First-principles data

CAM-B3LYP predicts that CuNb₁₃O₃₃ (C2/m, #12) (+4.5% biaxial strain in the (100) plane, other dimensions held) (remark: doubtful: the k-mesh, or the interpolation on it, may be too coarse) has a calculated smallest direct gap of 6.037 eV.
WC gives orthorhombic distrontium germanide (on the lattice of Sr2Si) a calculated smallest direct gap of 0.369 eV.
GW (G0W0@r2SCAN) predicts that AlBN2 (P3m1) has a calculated smallest direct gap of 6.917 eV.
r2SCAN+rVV10 gives C₃H₅AuClN (P2₁/m, #11) a calculated smallest direct gap of 4.227 eV.
PBEsol+D3(BJ) gives KNaTl₂Cl₈ (I4̄, #82) (-1% uniaxial strain along [100]) a calculated smallest direct gap of 2.024 eV.
DD-RSH-CAM gives ordered AlSb₀.₆As₀.₄ (C2, #5) a calculated smallest direct gap of 2.118 eV.
HSEsol gives MgHg₃Se₃Te (Amm2, #38) a calculated smallest direct gap of 0.300 eV and a hole mass (harmonic mean over directions) of 0.083 m_e.
rMS-RPBEl predicts that Sr₂TeSe₂ (I4/mmm, #139) (at 2 GPa) has a calculated smallest direct gap of 1.766 eV.
rev-vdW-DF2 gives SnO (tin monoxide) (Pmn2₁, #31) (+2.25% shear strain between [100] and [001]) a calculated smallest direct gap of 2.063 eV. As measured, unstrained SnO (P4/nmm) has a smallest direct gap of 2.27 eV.
HSE06 predicts that ZnSeO₄ (zinc selenate) (I4₁/a, #88) (on the lattice of ZnMoO4) has a calculated smallest direct gap of 3.509 eV.
HSE06 predicts that ordered Mg₀.₂₅Cd₀.₇₅Te (P4̄3m, #215) has a calculated smallest direct gap of 1.965 eV.
HSE06 gives Cd₃Mg₃S₂Se₄ (P3m1, #156) (-1% uniaxial strain along [11-20]) a calculated smallest direct gap of 2.222 eV, a hole mass (harmonic mean over directions) of 0.540 m_e, an energy relative to the unstrained cell of 0.451 meV/atom and a uniaxial stress, positive in tension of -0.491 GPa.